According to r2SCAN+rVV10, the (311) C15 Pt$_2$Sr surface has a work function Φ of 3.39 eV.